In6NP4As (P3m1, trigonal) was studied in GFN1-xTB (tight binding), where its shear modulus (Hill average) equals 17.95 GPa, its Young's modulus (Hill average) equals 49.15 GPa, its elastic constant C11 equals 97.00 GPa, its elastic constant C12 equals 47.89 GPa, its elastic constant C13 equals 42.60 GPa and its elastic constant C33 equals 104.5 GPa.
Sc4Pt4BiSb3 (P-43m, cubic) was studied in PET-OMAD-S (machine-learned potential), where its shear modulus (Hill average) equals 52.86 GPa, its Young's modulus (Hill average) equals 137.2 GPa, its highest zone-centre vibration of the computed cell equals 247.2 cm⁻¹, its energy of mixing from ScPtSb and ScPtBi in the F-43m structure equals 1.190 meV/atom, its Poisson's ratio (Hill average) equals 0.298 and its longitudinal speed of sound in a polycrystal equals 4.288 km/s.
Within PBEsol, BaSrHf3O8 (Cm, monoclinic) is found to have a shear modulus (Hill average) of 45.53 GPa, a Young's modulus (Hill average) of 120.4 GPa, a Poisson's ratio (Hill average) of 0.322, a longitudinal speed of sound in a polycrystal of 4.871 km/s and a transverse speed of sound in a polycrystal of 2.495 km/s.
Within PET-OMat-S (machine-learned potential), Ti5Rh3 (P4/mmm, tetragonal) is found to have a shear modulus (Hill average) of 52.21 GPa, a Young's modulus (Hill average) of 141.1 GPa, an elastic constant C11 of 201.4 GPa, an elastic constant C12 of 158.6 GPa, an elastic constant C13 of 120.9 GPa and an elastic constant C33 of 221.1 GPa.
CaTi2Ir3 (P4/mmm, tetragonal) was studied in SevenNet-0 (machine-learned potential), where its shear modulus (Hill average) equals 31.77 GPa, its Young's modulus (Hill average) equals 88.70 GPa, its elastic constant C11 equals 174.2 GPa, its elastic constant C12 equals 127.8 GPa, its elastic constant C13 equals 114.1 GPa and its elastic constant C33 equals 221.9 GPa.
Within MACE-MPA-0 (machine-learned potential), TiNbGe (Ima2, orthorhombic) is found to have a shear modulus (Hill average) of 78.10 GPa, a Young's modulus (Hill average) of 204.3 GPa, a Poisson's ratio (Hill average) of 0.308, a longitudinal speed of sound in a polycrystal of 6.260 km/s, a transverse speed of sound in a polycrystal of 3.298 km/s and an elastic Debye temperature of 431.7 K.
Within MACE-MPA-0 (machine-learned potential), In5P2As3 (I-4m2) is found to have a shear modulus (Hill average) of 23.81 GPa, a Young's modulus (Hill average) of 62.95 GPa, an elastic constant C11 of 97.19 GPa, an elastic constant C12 of 30.33 GPa, an elastic constant C13 of 49.33 GPa and an elastic constant C33 of 78.25 GPa.
Within SevenNet-0 (machine-learned potential), TlInTi2O7 (C2, monoclinic) is found to have a shear modulus (Hill average) of 30.94 GPa, a Young's modulus (Hill average) of 84.73 GPa, a highest zone-centre vibration of the computed cell of 787.8 cm⁻¹, an energy of mixing from In2Ti2O7 and Tl2Ti2O7 in the C2/m structure of 0.314 meV/atom, a Poisson's ratio (Hill average) of 0.369 and a longitudinal speed of sound in a polycrystal of 5.229 km/s.